BaYTe2F in P4/mmm | GGA-PBEsol (remark: without LO-TO splitting) | highest-frequency Γ mode without LO–TO splitting: 391 cm⁻¹
Mn$_4$Zn$_3$GaPb$_4$ in Amm2 | r²SCAN (remark: not the ground state) | ρ: 9.071 g cm⁻³ | average nearest-neighbor distance ⟨d$_{NN}$⟩: 2.726 Å | a: 6.085 Å | b: 6.082 Å | cell length c: 13.00 Å | mean bond length between the Pb site and its 9 nearest neighbours: 3.010 Å